Calculated properties

Cl⁻ formation from gaseous ZnCl(NC$_{4}$H$_{8}$) by electron-induced ion-pair dissociation, leaving Zn(NC$_{4}$H$_{8}$)⁺, ligand: pyrrolidino / B2GP-PLYP-D3(BJ)//ωB97X-D3(BJ) (remark: not checked against measurements) / thermochemical threshold energy at 0 K: 8.03 eV
gas-phase dissociative ionization e⁻ + 1,2,4,5-C6H2F4 → C6H2F3⁺ (SMILES Fc1[c]cc(F)c(F)c1) + F + 2 e⁻, parent molecule: 1,2,4,5-tetrafluorobenzene / ωB97M-V//ωB97X-D3(BJ) / thermochemical threshold energy at 0 K: 14.57 eV